Relaxed structures from a DFT study of interstitial Zn at the P core of the 30° Shockley partial in GaP (F-43m)

They can include metastable forms and reference structures, such as a clean host or a free molecule. Learned potentials proposed many of the starting structures, and made any amorphous part.

The defect in the dipole's cell (Ga288P288Zn, charge -2), relaxed in r2SCAN:
577
Lattice="20.6184 -18.908 0.9328 19.5518 18.908 -0.8187 0 0 15.4207" pbc="T T T"
P 12.015 9.042 -0.346
Ga 27.626 9.839 -0.268
P 16.532 5.89 -0.179
Ga 25.443 6.677 -0.194
P 18.74 9.032 -0.156
P 25.415 9.033 -0.196
Ga 14.258 9.82 -0.225
P 14.284 12.188 -0.198
Ga 23.288 3.532 -0.093
P 23.226 5.89 -0.145
Ga 18.761 6.671 -0.145
Ga 20.968 9.817 -0.147
P 20.972 12.176 -0.11
Ga 16.526 12.968 -0.124
Ga 23.196 12.967 -0.132
P 23.22 15.323 -0.053
P 16.585 15.329 -0.04
Ga 18.825 16.131 -0.011
P 12.454 -0.464 0.121
Ga 14.596 0.367 0.055
Ga 25.827 -2.747 0.228
Ga 12.499 -2.797 0.283
P 28.169 -6.67 0.388
P 30.426 -3.448 0.388
Ga 10.323 -6.045 0.458
Ga 30.409 -5.836 0.48
P 10.353 -3.741 0.495
P 8.075 -6.732 0.586
Ga 5.88 -2.773 0.729
Ga 32.693 -2.701 0.827
P 5.92 -0.411 0.937
Ga 3.773 0.411 0.963
P 39.608 -0.408 1.063
Ga 37.418 0.397 1.118
P 32.865 -0.354 1.228
P 4.062 2.767 1.173
Ga 6.349 3.51 1.258
P 6.391 5.887 1.336
Ga 33.164 3.604 1.443
P 33.202 5.952 1.48
Ga 8.645 6.654 1.499
P 10.98 2.666 1.614
P 30.952 2.888 1.61
Ga 28.76 6.73 1.612
P 28.749 9.071 1.634
Ga 10.894 9.857 1.556
Ga 13.202 3.505 1.718
P 13.159 5.879 1.652
P 26.561 5.902 1.725
Ga 15.394 6.668 1.733
P 15.384 9.035 1.715
Ga 24.304 9.816 1.741
P 9.174 -0.633 1.8
P 17.731 2.746 1.829
P 24.407 2.748 1.839
Ga 19.948 3.531 1.844
Ga 26.614 3.541 1.777
P 19.888 5.89 1.79
Ga 22.11 6.673 1.783
P 22.082 9.031 1.776
Ga 17.619 9.817 1.769
P 17.634 12.18 1.805
P 24.299 12.169 1.776
Ga 19.865 12.968 1.826
P 28.886 -0.39 1.882
Ga 24.535 0.389 1.936
P 19.907 15.328 1.908
Ga 22.134 16.134 1.894
P 15.708 -0.408 2
P 22.327 -0.403 1.972
Ga 11.304 0.322 1.991
Ga 17.892 0.389 1.974
P 18.004 -16.142 2.124
Ga 20.23 -15.344 2.096
P 20.237 -3.544 2.104
Ga 15.792 -2.764 2.12
Ga 22.458 -2.761 2.107
P 20.296 -12.982 2.167
Ga 15.866 -12.182 2.222
Ga 22.53 -12.198 2.182
P 15.871 -9.827 2.244
P 22.551 -9.834 2.205
Ga 18.091 -9.044 2.203
P 18.071 -6.687 2.184
P 24.78 -6.692 2.221
Ga 20.292 -5.903 2.17
P 13.602 -3.586 2.204
P 26.973 -3.536 2.197
Ga 29.205 -2.709 2.239
Ga 30.938 0.63 2.242
Ga 24.79 -9.057 2.253
Ga 13.63 -5.933 2.253
Ga 27.016 -5.898 2.289
P 29.28 -9.866 2.391
Ga 11.434 -9.101 2.359
P 11.434 -6.772 2.373
P 31.532 -6.667 2.442
Ga 9.213 -2.91 2.382
Ga 6.964 -5.949 2.533
P 6.976 -3.608 2.605
Ga 33.784 -5.912 2.652
P 33.835 -3.549 2.737
Ga 36.101 -2.778 2.83
Ga 7.228 0.323 2.835
P 2.671 -0.406 2.861
Ga 0.496 0.404 2.916
P 36.327 -0.419 3.033
Ga 34.138 0.362 3.129
P 7.507 2.684 3.181
P 34.245 2.753 3.329
Ga 32.1 6.725 3.43
Ga 9.793 3.426 3.478
Ga 29.886 3.699 3.55
P 9.777 5.828 3.452
P 29.86 6.021 3.542
P 12.016 9.042 3.508
Ga 12.012 6.657 3.553
Ga 14.257 9.825 3.631
Ga 27.636 9.837 3.582
P 14.367 2.737 3.687
P 27.728 2.759 3.698
Ga 16.59 3.528 3.737
P 16.534 5.891 3.676
P 23.231 5.892 3.709
Ga 18.762 6.672 3.71
Ga 25.447 6.685 3.658
P 18.743 9.033 3.699
P 25.42 9.039 3.657
Ga 20.97 9.82 3.707
P 14.277 12.195 3.66
P 20.978 12.179 3.741
Ga 16.52 12.97 3.736
Ga 23.202 12.973 3.717
Ga 27.802 0.376 3.826
P 21.076 2.745 3.783
Ga 23.288 3.532 3.761
P 16.571 15.332 3.827
P 23.24 15.33 3.789
P 19.01 -0.401 3.912
P 25.608 -0.404 3.903
Ga 14.549 0.379 3.887
Ga 21.212 0.387 3.892
Ga 18.811 16.131 3.851
P 21.325 -16.137 4.017
Ga 23.573 -15.344 4.034
Ga 19.116 -2.758 4.024
P 12.368 -0.427 3.965
Ga 16.901 -15.349 4.069
P 16.962 -12.985 4.135
P 23.642 -12.981 4.111
Ga 19.186 -12.196 4.103
P 19.201 -9.834 4.128
Ga 21.43 -9.05 4.129
P 21.414 -6.689 4.108
Ga 16.956 -5.905 4.115
Ga 23.645 -5.909 4.133
P 16.908 -3.549 4.055
P 23.59 -3.549 4.059
Ga 12.464 -2.784 4.109
Ga 25.818 -2.754 4.092
Ga 25.894 -12.216 4.183
P 25.919 -9.842 4.193
Ga 14.762 -9.051 4.186
P 14.744 -6.701 4.176
P 28.172 -6.668 4.242
P 30.439 -3.445 4.239
P 12.549 -9.844 4.276
Ga 28.162 -9.05 4.293
Ga 10.309 -5.971 4.291
Ga 30.413 -5.835 4.332
P 10.294 -3.642 4.306
P 8.08 -6.727 4.434
Ga 5.91 -2.762 4.565
Ga 32.729 -2.733 4.67
P 6.007 -0.403 4.727
Ga 31.006 0.626 4.723
Ga 3.834 0.397 4.767
P 39.563 -0.407 4.945
Ga 37.369 0.397 5.009
P 4.075 2.759 5.015
P 33.054 -0.413 5.077
Ga 6.361 3.496 5.095
P 6.397 5.878 5.179
Ga 33.185 3.609 5.28
P 33.21 5.955 5.337
Ga 8.649 6.648 5.345
P 30.987 2.871 5.428
Ga 10.894 9.857 5.41
P 10.981 2.684 5.478
P 13.162 5.885 5.508
Ga 28.757 6.745 5.494
P 28.746 9.085 5.501
P 9.078 -0.56 5.585
Ga 13.202 3.513 5.579
Ga 26.607 3.548 5.614
P 19.889 5.89 5.645
P 26.558 5.909 5.581
Ga 15.397 6.671 5.588
Ga 22.111 6.674 5.637
P 15.387 9.037 5.568
P 22.084 9.032 5.63
Ga 17.623 9.818 5.623
Ga 24.305 9.82 5.595
P 24.301 12.173 5.627
P 29.064 -0.34 5.729
P 17.731 2.747 5.686
P 24.401 2.749 5.695
Ga 19.95 3.53 5.7
P 17.64 12.179 5.657
Ga 19.871 12.97 5.677
Ga 22.15 16.135 5.735
P 15.674 -0.402 5.834
P 22.31 -0.406 5.842
Ga 11.168 0.329 5.846
Ga 17.873 0.389 5.817
Ga 24.508 0.39 5.816
P 19.921 15.33 5.756
P 17.992 -16.142 5.984
Ga 20.221 -15.344 5.954
P 20.293 -12.981 6.024
Ga 22.527 -12.194 6.037
P 18.071 -6.687 6.046
Ga 20.292 -5.904 6.03
P 13.578 -3.562 6.042
P 20.236 -3.546 5.966
P 26.996 -3.518 6.05
Ga 15.778 -2.76 5.97
Ga 22.456 -2.762 5.968
Ga 15.872 -12.18 6.078
P 15.874 -9.827 6.105
P 22.553 -9.83 6.06
Ga 18.093 -9.043 6.062
Ga 24.792 -9.05 6.105
P 24.788 -6.683 6.075
Ga 13.619 -5.915 6.102
Ga 27.026 -5.885 6.142
Ga 29.233 -2.677 6.087
P 29.281 -9.871 6.242
Ga 11.425 -9.069 6.212
P 11.414 -6.729 6.213
Ga 9.171 -2.77 6.216
P 31.53 -6.667 6.298
Ga 6.966 -5.94 6.378
Ga 33.781 -5.91 6.517
P 6.978 -3.603 6.452
P 33.824 -3.546 6.616
Ga 36.085 -2.767 6.698
P 2.716 -0.403 6.682
Ga 7.262 0.351 6.677
Ga 0.533 0.403 6.751
P 36.26 -0.403 6.933
P 7.495 2.711 7.043
Ga 34.053 0.42 7.052
P 34.234 2.785 7.195
Ga 9.78 3.446 7.328
P 9.776 5.842 7.308
Ga 32.092 6.729 7.284
Ga 29.893 3.597 7.385
P 29.875 5.954 7.389
Ga 12.014 6.664 7.408
P 12.018 9.046 7.363
Ga 27.629 9.854 7.438
P 14.366 2.743 7.543
P 27.71 2.776 7.543
P 16.534 5.894 7.532
Ga 25.444 6.684 7.515
P 25.418 9.041 7.513
Ga 14.261 9.823 7.485
P 14.287 12.191 7.513
Ga 27.879 0.423 7.62
P 21.074 2.745 7.641
Ga 16.59 3.532 7.594
Ga 23.288 3.535 7.618
P 23.227 5.894 7.566
Ga 18.763 6.674 7.565
P 18.743 9.035 7.554
Ga 20.971 9.821 7.562
P 20.978 12.181 7.597
Ga 16.529 12.97 7.587
Ga 23.203 12.972 7.568
P 23.235 15.331 7.643
P 25.667 -0.392 7.73
Ga 14.542 0.386 7.739
P 16.59 15.331 7.673
Ga 18.833 16.131 7.701
P 12.358 -0.424 7.771
P 18.982 -0.4 7.766
Ga 21.188 0.386 7.752
P 21.334 -16.138 7.865
Ga 16.902 -15.345 7.932
Ga 23.58 -15.345 7.874
P 16.891 -3.544 7.908
P 23.6 -3.544 7.912
Ga 19.104 -2.758 7.879
Ga 25.829 -2.746 7.94
P 16.964 -12.983 7.993
P 23.645 -12.982 7.961
Ga 19.188 -12.195 7.961
Ga 25.895 -12.214 8.024
P 19.206 -9.834 7.985
P 25.919 -9.841 8.043
Ga 14.753 -9.046 8.04
Ga 21.434 -9.049 7.985
P 14.73 -6.692 8.028
P 21.42 -6.688 7.963
Ga 16.946 -5.901 7.97
Ga 23.651 -5.905 7.987
Ga 12.462 -2.774 7.967
P 12.534 -9.827 8.131
Ga 28.162 -9.051 8.143
P 28.169 -6.67 8.096
Ga 10.296 -5.945 8.143
P 10.278 -3.609 8.121
P 30.426 -3.448 8.098
Ga 30.409 -5.836 8.189
P 8.073 -6.713 8.287
Ga 5.904 -2.778 8.405
Ga 32.693 -2.702 8.538
P 5.992 -0.407 8.533
Ga 3.821 0.409 8.615
P 39.621 -0.409 8.79
Ga 37.427 0.396 8.84
P 32.864 -0.355 8.942
P 4.072 2.768 8.868
Ga 6.348 3.535 8.938
P 6.391 5.905 9.033
Ga 33.165 3.604 9.155
P 33.204 5.952 9.19
Ga 8.648 6.663 9.199
P 10.975 2.705 9.33
P 30.952 2.888 9.32
Ga 28.761 6.742 9.322
P 28.745 9.087 9.344
Ga 10.896 9.86 9.265
Ga 13.205 3.523 9.436
P 13.162 5.892 9.364
P 26.562 5.909 9.435
Ga 15.398 6.675 9.445
P 15.388 9.04 9.426
P 17.725 2.747 9.544
P 24.408 2.75 9.549
Ga 26.616 3.546 9.487
P 19.887 5.89 9.501
Ga 22.109 6.674 9.494
P 22.083 9.032 9.486
Ga 17.624 9.822 9.48
Ga 24.304 9.819 9.45
P 17.642 12.185 9.516
P 24.296 12.173 9.484
Ga 19.875 12.974 9.535
P 28.887 -0.39 9.592
Ga 24.536 0.391 9.647
Ga 19.945 3.53 9.556
P 19.929 15.335 9.617
Ga 22.162 16.138 9.598
P 9.116 -0.551 9.71
P 15.648 -0.398 9.698
P 22.328 -0.403 9.682
Ga 11.278 0.371 9.68
Ga 17.853 0.389 9.677
P 18.008 -16.143 9.835
Ga 20.234 -15.346 9.806
P 20.238 -3.545 9.815
Ga 15.764 -2.755 9.828
Ga 22.459 -2.76 9.818
P 20.299 -12.984 9.879
Ga 15.867 -12.181 9.934
Ga 22.533 -12.199 9.892
P 22.554 -9.836 9.916
Ga 18.092 -9.044 9.914
P 18.072 -6.686 9.895
P 24.782 -6.692 9.931
Ga 20.293 -5.903 9.881
P 13.56 -3.556 9.904
P 26.975 -3.536 9.908
Ga 29.205 -2.709 9.949
P 15.872 -9.827 9.955
Ga 24.791 -9.057 9.96
Ga 13.611 -5.906 9.958
Ga 27.017 -5.899 9.999
Ga 30.938 0.631 9.953
P 29.281 -9.861 10.097
Ga 11.415 -9.039 10.07
P 11.392 -6.684 10.082
Ga 9.17 -2.875 10.062
P 31.534 -6.665 10.152
Ga 6.959 -5.952 10.236
P 6.962 -3.609 10.306
Ga 33.786 -5.911 10.363
P 33.838 -3.548 10.448
Ga 36.104 -2.779 10.541
Ga 7.099 0.427 10.454
P 2.761 -0.4 10.563
Ga 0.555 0.398 10.626
P 36.33 -0.42 10.748
Ga 34.14 0.361 10.841
P 7.481 2.741 10.883
P 34.248 2.751 11.038
Ga 32.096 6.736 11.13
Ga 9.79 3.456 11.202
P 9.769 5.849 11.159
P 12.017 9.046 11.22
Ga 29.887 3.702 11.259
P 29.859 6.026 11.25
Ga 12.011 6.663 11.268
Ga 14.259 9.827 11.342
Ga 27.636 9.845 11.294
P 14.355 2.745 11.404
P 27.729 2.761 11.407
P 16.532 5.892 11.388
P 23.231 5.893 11.42
Ga 18.761 6.673 11.421
Ga 25.448 6.688 11.369
P 18.744 9.035 11.409
P 25.42 9.044 11.368
Ga 20.972 9.822 11.418
P 14.281 12.197 11.37
Ga 16.525 12.972 11.446
Ga 23.21 12.975 11.431
Ga 27.803 0.377 11.536
P 21.075 2.745 11.493
Ga 16.583 3.529 11.452
Ga 23.288 3.533 11.471
P 20.983 12.184 11.453
P 16.58 15.334 11.536
P 23.254 15.338 11.506
P 18.996 -0.4 11.607
P 25.609 -0.404 11.611
Ga 14.511 0.389 11.613
Ga 21.202 0.386 11.595
Ga 18.823 16.132 11.558
P 21.338 -16.14 11.725
Ga 23.583 -15.35 11.737
Ga 19.108 -2.757 11.728
P 12.308 -0.396 11.697
Ga 16.904 -15.35 11.779
P 16.966 -12.986 11.844
P 23.648 -12.985 11.82
Ga 19.189 -12.197 11.814
P 19.204 -9.835 11.838
Ga 21.433 -9.051 11.839
P 21.416 -6.691 11.817
Ga 16.951 -5.901 11.819
Ga 23.647 -5.911 11.843
P 23.592 -3.551 11.768
P 16.897 -3.545 11.754
Ga 25.819 -2.755 11.801
Ga 12.452 -2.743 11.83
Ga 25.895 -12.208 11.888
P 25.92 -9.837 11.901
Ga 14.759 -9.042 11.89
P 14.736 -6.691 11.873
P 30.44 -3.445 11.949
P 12.543 -9.828 11.967
Ga 28.164 -9.05 12.002
P 28.173 -6.668 11.952
Ga 10.275 -5.906 12.037
Ga 30.414 -5.834 12.043
P 8.067 -6.713 12.15
P 10.235 -3.526 12.084
Ga 9.402 -0.568 12.108
Ga 5.934 -2.78 12.285
Ga 32.729 -2.734 12.38
Ga 31.004 0.628 12.433
P 6.128 -0.412 12.458
Ga 3.905 0.398 12.503
P 39.59 -0.406 12.645
Ga 37.387 0.397 12.713
P 4.081 2.763 12.729
P 33.051 -0.412 12.786
Ga 6.346 3.531 12.811
P 6.395 5.901 12.892
Ga 33.185 3.61 12.984
P 33.21 5.956 13.035
P 30.987 2.872 13.136
Ga 8.651 6.656 13.062
Ga 10.895 9.859 13.122
P 10.937 2.679 13.177
P 13.156 5.879 13.222
Ga 28.756 6.743 13.203
P 28.745 9.084 13.211
Ga 13.164 3.501 13.29
Ga 26.607 3.547 13.323
P 26.557 5.908 13.29
Ga 15.391 6.668 13.3
Ga 22.11 6.672 13.347
P 15.385 9.035 13.279
P 22.081 9.03 13.341
Ga 17.621 9.817 13.334
Ga 24.302 9.815 13.308
P 24.295 12.168 13.347
P 29.063 -0.34 13.439
P 17.729 2.746 13.396
P 24.401 2.749 13.404
Ga 19.948 3.529 13.41
P 19.888 5.889 13.355
P 17.641 12.179 13.368
Ga 19.873 12.97 13.389
P 15.677 -0.404 13.537
P 22.307 -0.406 13.544
Ga 17.873 0.387 13.519
Ga 24.506 0.389 13.523
P 19.925 15.331 13.467
Ga 22.156 16.136 13.455
P 18 -16.142 13.693
Ga 20.23 -15.347 13.663
P 20.297 -12.984 13.734
Ga 22.532 -12.197 13.747
P 18.07 -6.686 13.748
Ga 20.291 -5.904 13.736
P 13.576 -3.564 13.746
P 20.234 -3.546 13.669
Ga 15.775 -2.76 13.674
Ga 22.454 -2.763 13.674
Zn 11.233 0.397 13.74
Ga 15.872 -12.179 13.784
P 15.873 -9.825 13.807
P 22.555 -9.833 13.77
Ga 24.794 -9.052 13.818
Ga 18.093 -9.043 13.767
P 24.788 -6.685 13.787
Ga 13.622 -5.914 13.807
P 26.996 -3.519 13.76
Ga 29.233 -2.677 13.797
Ga 11.425 -9.076 13.907
P 11.417 -6.735 13.91
Ga 27.026 -5.886 13.853
P 29.282 -9.865 13.955
P 31.531 -6.665 14.009
Ga 6.96 -5.957 14.106
Ga 33.781 -5.909 14.227
P 6.955 -3.617 14.197
Ga 9.157 -2.837 14.154
P 33.825 -3.545 14.324
Ga 36.086 -2.766 14.405
P 2.746 -0.402 14.399
Ga 0.551 0.402 14.455
Ga 7.11 0.369 14.507
P 36.26 -0.401 14.631
P 7.463 2.722 14.749
Ga 34.053 0.423 14.756
P 9.198 -0.572 14.923
P 34.233 2.788 14.902
Ga 9.771 3.438 15.035
P 9.766 5.838 15.027
Ga 32.095 6.716 14.984
Ga 29.892 3.594 15.093
P 29.875 5.95 15.097
Ga 12.006 6.657 15.121
P 14.362 2.725 15.247
Ga 27.877 0.421 15.33
P 21.075 2.743 15.349
P 27.708 2.774 15.253
Ga 16.581 3.527 15.302
P 25.664 -0.393 15.439
P 18.99 -0.401 15.469
Ga 21.193 0.384 15.457
P 21.337 -16.139 15.578
Ga 16.902 -15.344 15.638
Ga 23.583 -15.348 15.596
P 16.897 -3.548 15.61
P 23.598 -3.544 15.621
Ga 19.107 -2.759 15.585
P 16.962 -12.981 15.7
P 23.646 -12.984 15.673
Ga 19.187 -12.195 15.669
Ga 25.897 -12.217 15.748
P 19.204 -9.833 15.692
Ga 14.756 -9.052 15.744
Ga 21.433 -9.049 15.694
P 14.736 -6.699 15.73
P 21.418 -6.687 15.671
Ga 16.949 -5.904 15.675
Ga 23.649 -5.906 15.697
P 12.54 -9.845 15.823
P 25.92 -9.843 15.759
Ga 28.162 -9.052 15.858
